Calculated properties

* rock-salt SnSb (Fm-3m): r2SCAN+rVV10 net moment 0.00 μB per atom
* KLiS (P4/nmm): r²SCAN density 2.01 g/cm³, energy above competing phases -41 meV/atom, cohesive energy 3.22 eV/atom
* Cs3BiF6 (Fm-3m): r²SCAN density 4.66 g/cm³, energy above competing phases 50 meV/atom, cohesive energy 3.75 eV/atom
* Au2TiAl (Fm-3m, #225): r²SCAN energy of formation -0.46 eV per atom
* AgZn3 (P63/mmc): r²SCAN density 8.52 g/cm³, energy above competing phases 8 meV/atom, cohesive energy 1.85 eV/atom, states at Fermi level 0.21 per eV per atom
* Ca2BiH2 (I4/mmm, #139): r²SCAN net moment 0.00 μB per atom
* MoPt2Si3 (Pmc2_1, #26): r²SCAN energy of formation -0.65 eV per atom
* NaAgCdSe2 (P3m1, #156), gap: HSE06, wavelength: 589, thickness: 500: r²SCAN calculated Kane energy of the transition across the least direct gap 1.21 eV
* half-Heusler ScPtSb (F-43m, #216), (110) slab: r2SCAN+rVV10 work function 3.97 eV
* KZnSb (P63/mmc): r2SCAN+rVV10 static permittivity 12.4
* Cs2ZrO3 (Cmcm, #63): HSE net moment 0.00 μB per atom
* MgBeTe2 (I-42d): HSE (remark: without LO-TO splitting) top optical phonon 461 cm⁻¹